DFT results

Formula & Space group & System & Functional & Result \\
\hline
TlAg$_6$Sc$_5$(SeO$_4$)$_{12}$ & No. 12 & - & r2SCAN & density ρ 4.36 g/cc; E$_{compound}$ − E$_{competing}$ phases 11 meV atom⁻¹; cohesive energy 4.04 eV/atom \\
Al$_2$Si$_2$O$_7$ & No. 14 & F$_\text{i}$ center & r2SCAN, against HSE06's band edges & donor energy level below the bottom of the conduction band 5.25 eV; acceptor ionization energy ΔE$_A$ from the valence band edge 1.91 eV; energy separation between the deepest defect level and the nearest band edge 1.91 eV \\
PdS$_2$ & No. 227 & - & r2SCAN+rVV10 & G 24 GPa; Young's modulus of elasticity 62 GPa \\
LiNiVO$_4$ & No. 74 & - & HSE06 & calculated minimum direct band gap 4.06 eV \\
Lu5MgAl5SiO18 & P21 & interstitial H & r2SCAN & binding energy for single-H insertion -3.61 eV; effective volume of one added hydrogen atom 3.1 Å3 \\
CuReCl4 & P63mc & - & r2SCAN+rVV10 & density ρ 5.10 g/cc; cohesive energy 3.67 eV/atom \\
La$_2$Sn$_3$Bi$_5$ & No. 65 & - & r2SCAN & ΔH$_f$ -0.42 eV/atom \\
K$_3$ZnW$_2$O$_9$ & No. 14 & - & r2SCAN+U & V/N 18.8 Å3/atom \\